{"compound": "wurtzite AlN alloyed with Gd at 16.7% of the cation sites", "system": "(0001) epitaxial film, biaxial strain of +2%, alloy modelled by one Al40Gd8N48 SQS, spatially uniform P reversal passing through hexagonal BN-like layers", "method": "PBEsol", "spontaneous polarization (half the charge switched along c) [μC/cm²]": 109.7}
{"compound": "amorphous Si2N2O with 1.7 NH2, 3.4 OH and 3.4 NH per nm²", "system": "reaction O-H* + HfCl4 → O-HfCl3* + HCl, 1.18 nm² cell", "method": "optB88-vdW//r2SCAN+rVV10", "remark": "not checked against measurements; its edge-sharing tetrahedra may be unusually reactive; one patch of a glass that a learned potential made; the slab has a lower form", "reaction energy (from the separated reactants to the separated products) [eV]": -0.45}